Calculated properties

diffusion of the pair of substitutional Co and a vacancy on Si sites along the (131) twin boundary in C54 TiSi2 (with a the shortest axis and c the longest) was studied in RPBE (remark: not checked against measurements), where its defect segregation energy with respect to bulk TiSi₂ (negative = bound) equals -2.00 eV.